[DFT-HSE06] MgCd2HgTe4 in Pm, at 4 GPa: lattice parameter a = 7.749 Å, unit-cell edge length b = 4.515 Å, cell parameter along the c axis = 7.770 Å, crystal density = 6.207 g/cm3, mean nearest-neighbour (NN) spacing = 2.739 Å, shortest bond length from Hg to its first coordination sphere = 2.765 Å
[DFT-r2SCAN] TiZrN2 in Pmmn (remark: without LO-TO splitting): ω_max(Γ) = 553 cm^-1
[PET-OMat-S (machine-learned potential)] PdScF6 in P-1: cell volume per atom = 14.7 A^3/atom
[PET-MAD-S 1.6 (machine-learned potential)] CsRbTeF6 in P3 (remark: without LO-TO splitting): ω_max(Γ) = 527 cm^-1
[MACE-MPA-0 (machine-learned potential)] PdCaGe in P63/mmc: incompressibility = 54 GPa
[EV93] BaSrAuSb in F-43m: birefringence (ne − no) = 0.000
[DFT-r2SCAN] Pb4SSe2Te in P4/mmm, +0.5% biaxial strain in the (001) plane: (001) out-of-plane strain = -0.083 %
[DFT-HSE06] CdPt3 in R-3m: electronic DOS in a window of about ±0.4 eV centered on the Fermi energy = 0.682 states/eV per atom
[DFT-PBEsol] Mg4Se3Te in Cm, -0.5% uniaxial strain along [010]: lowest q = 0 optical phonon frequency ν_opt (minus sign if imaginary) = 43.80 cm^-1, average ε∞ = 5.006, mean long-wavelength refractive index = 2.237
[DFT (LDA)] Au4Ti in I4/m: electronic DOS in a window of about ±0.2 eV centered on the Fermi energy = 0.690 states/eV per atom
[r²SCAN+D3(BJ)-ATM] Zn2PdZr3 in P4/mmm: electronic DOS in a window of about ±0.4 eV centered on the Fermi energy = 0.720 states/eV per atom
[DFT (LDA)] Ru2TiHf in Fm-3m, +1.2% biaxial strain in the (001) plane: electronic DOS in a window of about ±0.2 eV centered on the Fermi energy = 0.234 states/eV per atom
[DFT-HSE06] Y3Ag2Al in P4/mmm: cell volume per atom = 24.0 A^3/atom
[OFR2] GaSc4N5 in Immm: calculated VBM–CBM gap = 0.54 eV
[PBEsol+DMFT] VTe2 in P-3m1, +2.4% shear strain between [1-100] and [0001]: maximum long-time d-shell magnetic moment in the paramagnetic phase = 1.224 μ_B, max. d-shell μ_inst = 2.204 μ_B, mass enhancement m*/m = 2.210
[GFN1-xTB (tight binding)] ZrTi4C4 in I4/m: lowest q = 0 optical phonon frequency ν_opt (minus sign if imaginary) = 172.6 cm^-1
[DFT-HSE06] Ba2PtO4 in Cmmm: calculated minimum direct energy gap = 2.202 eV
[DFT-r2SCAN] Nb2CrMn in Fm-3m, on the lattice of Nb2CrRu: net spin moment = 0.19 μB per atom
[SevenNet-0 (machine-learned potential)] AlCuMo in Fmmm (remark: doubtful: it relaxed to a cell whose proportions differ from the given one's by over 8%; without LO-TO splitting): ω_max(Γ) = 345 cm^-1
[BEEF-vdW] Nb2Rh in I4/mcm: lowest q = 0 optical phonon frequency ν_opt (minus sign if imaginary) = 114.6 cm^-1
[rVV10] Re4S3Se5 in P3m1, on the lattice of W4S3Se5: electronic DOS in a window of about ±0.4 eV centered on the Fermi energy = 0.965 states/eV per atom, spin polarization around the Fermi energy = 1.16 %, largest single-site spin moment (m_max) = 0.110 μ_B
[DFT-HSE06] CuRb3I2 in Immm: calculated VBM–CBM gap = 2.67 eV
[DFT (LDA)] HSbS2 in C2/m (remark: doubtful: it includes the strain energy of another functional's geometry): formation enthalpy = -0.27 eV/atom
[PBEsol+DMFT] CoAsS4 in C2/m: maximum long-time d-shell magnetic moment in the paramagnetic phase = 0.000 μ_B, max. d-shell μ_inst = 1.314 μ_B